Computed values

PBEsol predicts that Zn_Al in Al2CMo3 (P4132, no. 213) (sublattice concentration 1/16) (remark: doubtful: the cells may differ in a second way, such as a distortion that only some of them made, so their differences needn't come from the stated change) has a ΔE_sub of 0.1 eV.
r2SCAN predicts that As_W in wolframite-type zinc tungstate (sublattice concentration 1/4) (remark: doubtful) has a ΔE_sub of 6.4 eV.